{"formula": "I3NbSe", "sg": "C2/c, #15", "xc": "r²SCAN+rVV10", "nearest neighbours (Se–Se) [Å]": 2.33, "nearest neighbours (Nb–Se) [Å]": 2.58, "nearest neighbours (Nb–I) [Å]": 2.77}